{"formula": "Hg4As3P5", "sg": "P1", "xc": "HSE06", "theoretical band gap [eV]": 1.49}